At the r2SCAN with spin–orbit coupling + Boltzmann transport level, CrB-type niobium monoboride (remark: the same calculation in r2SCAN missed its lab check) shows an electrical resistivity due to phonon scattering at 295 K, current along a of 12.9 μΩ-cm, a ρph along the b axis at 295 K of 8.94 μΩ-cm, an electron-phonon resistivity at 295 K along [001] of 8.48 μΩ-cm and a direction-averaged phonon-limited resistivity at 295 K of 9.75 μΩ-cm. At the r2SCAN meta-GGA level, an O atom (of a hydroxyl; neighbours Ga at 1.84 Å (which has 4 O), In at 2.12 Å (5 O); H at 1.042 Å; 1.04 Å from the defect) at interstitial H (charge +1; as a hydroxyl; nearest metals Ga at 2.3 Å, In at 2.7 Å, In at 2.8 Å, Ga at 2.8 Å and In at 3.0 Å) in a-InGaZnO4 (remark: such values missed their lab check; a learned potential made the glass) shows a ¹⁷O quadrupole coupling constant (C_Q) of 5.64 MHz and a ηQ of 0.09. At the r2SCAN+rVV10 level, Mn_6 cluster on 1L-WS2 (lowest form found, unreacted with the surface) (remark: this method missed its lab check) shows an energy gain per atom on clustering of isolated adatoms (positive if clustering is favorable) of 1.12 eV, an energy to remove one atom from the cluster as an isolated adatom of 1.82 eV, an average energy per atom needed to remove all atoms of the cluster from the surface to vacuum as free atoms of 1.77 eV and a reaction energy for dissociation into adsorbed fragments of 3 and 3 atoms of 2.23 eV. At the CCSD(T)//ωB97X-D3(BJ) level, the gas-phase DEA reaction WOBr2 + e⁻ → WBr2 + O⁻ (remark: not checked against measurements; some of this molecule's thresholds have a large triples correction; a ground state's spin is unsure) shows a thermochemical threshold at 0 K of 6.32 eV. According to scalar-relativistic MP2, the isolated neutral Si–Cs diatomic system (lowest electronic state found, relative to the separate atoms) (remark: not checked against measurements) has an E_int at R = 2.2 Å of 1.652 eV, an E_int at R = 2.4 Å of 0.536 eV, an E_int at R = 2.6 Å of -0.590 eV and an E_int at R = 2.8 Å of -1.236 eV. At the HSE06+rVV10 on r2SCAN+rVV10 geometries level, one Y atom on a free-standing trigonal-prismatic (1H) MoSe2 monolayer missing one Se atom from its upper face (where it lands from above, in a periodic sheet of 80 atoms) shows a HOMO energy relative to the vacuum level on the atom's side of -4.99 eV and a LUMO level, with the atom-side vacuum level as zero of -4.01 eV. At the r2SCAN-D4//ωB97X-D3(BJ) level, the gas-phase silylation Nb(CH3)3Cl2 + Si2H6 → Nb(SiH3)(CH3)3Cl + SiH3Cl (remark: not checked against measurements) shows an enthalpic barrier at 298 K from infinitely separated reactants along the singlet reaction path of 169.7 kJ mol⁻¹. At the transition-state theory on CCSD(T)//PBE0-D3(BJ) level, the gas-phase reaction SiH2Br2 → SiBr2 + H2 (remark: not checked against measurements) shows a log10(k∞/s⁻¹) at 200 °C of -18.8, a log10(k∞/s⁻¹) at 300 °C of -13.1 and a log10(k∞/s⁻¹) at 400 °C of -9.1. At the ωB97X-D3(BJ) level, the TS of the protolysis MoOCl4(g) + N2H4(g) → MoO(NH2NH)Cl3(g) + HCl(g) (singlet path) shows a distance between the Mo and Cl atoms of the bond being broken of 2.81 Å, a Mayer bond order of the scissile molybdenum–chlorine bond of 0.42, a distance between the H and N atoms of the bond being broken of 1.34 Å, a Mayer bond order of the scissile hydrogen–nitrogen bond of 0.31, a forming Mo–N bond length of 2.09 Å and a forming-bond Mo-N Mayer BO of 1.36. At the r2SCAN on r2SCAN+rVV10 geometries level, a C atom (bonded to 3 H and Ga; one of 2 alike) of gaseous chlorodimethylgallium (GaMe2Cl) (isolated molecule) shows a ground-state partial charge on C from Bader analysis of -0.34 e and a final-state partial charge on C from Bader analysis, including the charge of the core hole of -1.22 e. According to r2SCAN+rVV10, Sn-doped t-ZrO2 (P42/nmc) with 6.25% cation substitution and 1.56% of O sites vacant, the vacancies left uncompensated (stress-free, one quasi-random Zr30Sn2O63 cell) has a cell volume divided by the number of cation sites of 33.73 Å³. According to r2SCAN with half a core hole, an O atom (neighbours Zn at 1.98 Å (which has 4 O), In at 2.03 Å (4 O), In at 2.31 Å (7 O), In at 2.35 Å (6 O)) in amorphous indium gallium zinc oxide with an atomic ratio of In:Ga:Zn = 5:1:6 (defect-free, quenched sample 2, 1 eV broadening, energy scale calibrated to ZnO's measured peak) (remark: such values missed their lab check; a learned potential made the glass) has an oxygen K-edge XAS onset (0.25 Mb cross-section threshold) of 530.62 eV, an O K-edge XAS centroid (528–548 eV) of 538.57 eV, an O K-edge XANES peak energy (peak 1 of 4) of 533.3 eV, an E_peak (O K-edge XAS, 2nd of 4 peaks) of 538.7 eV, an O K-edge absorption peak energy (3rd of 4 peaks) of 541.7 eV and a 4th peak energy in O K-XANES (of 4 peaks) of 545.7 eV. At the DFT (PBEsol) level, perovskite CaTiO3 ((001) film at +1% biaxial strain, space group P1, pseudocubic axes a ≤ b) (remark: not checked against measurements) shows an a-axis lattice constant of 3.842 Å, a b lattice parameter of 3.842 Å, a c of 3.783 Å, a formula unit volume Vfu of 55.82 Å³, a mean octahedron–anion–octahedron bond angle of 153.8 deg and a maximum lattice angle deviation from 90° of 1.1 deg. At the ωB97M-V//ωB97X-D3(BJ) level, gaseous SiMe2(SMe)⁺ (cation of: (methanethiolato)dimethylsilicon) shows a 2S+1 (ground state) of 1. At the optB88-vdW//rev-vdW-DF2 level, CO2 adsorbed on Si-terminated ZrSi2(021) (axes c < a < b) (remark: the same calculation in rev-vdW-DF2 missed its lab check on binding energies) shows a Gibbs adsorption energy within the harmonic approximation at 200 °C and 10 Pa of 0.39 eV, a Gibbs adsorption energy within the harmonic approximation at 300 °C and 10 Pa of 0.64 eV and a Gibbs adsorption energy within the harmonic approximation at 400 °C and 10 Pa of 0.89 eV. According to ωB97M-V//ωB97X-D3(BJ), the gas-phase unimolecular decomposition of the GeHI cation to GeI + H⁺ (remark: not checked against measurements) has a ΔE_diss(0 K) of 7.25 eV.